Simulation summary

Li3Al2 [R-3m], +2.4% biaxial strain in the (11-20) plane by DFT-PBE => N(E) within ~0.2 eV of E_F 0.200 states/eV per atom, strain energy per atom 5.248 meV atom⁻¹, mean in-plane stress σ_∥ (positive = tensile) 2.215 GPa
TaMoS₃Se [P3m1] by RPBE => N(E) within ~0.2 eV of E_F 0.419 states/eV per atom
AgAl₃ [I4/mmm] by PBE+SOC => N(E) within ~0.2 eV of E_F 0.331 states/eV per atom, mean magnitude of the group velocity on the Fermi surface 13.32 10⁵ m/s
Ba₂TaIrO₆ [P4/mmm] by rSCAN => N(E) within ~0.2 eV of E_F 0.137 states/eV per atom